* near-interfacial V_O defect with one H atom added, a-HfO2 on a-In2O3, distance from interface 1 into the amorphous In2O3: 2.4 Å: hybrid DFT (HSE06) (remark: one site in one model; shallow levels aren't counted; the passivant doesn't stay bonded at the defect; includes a wider rearrangement of the stack) charge state stable throughout the band gap of amorphous In2O3 3 e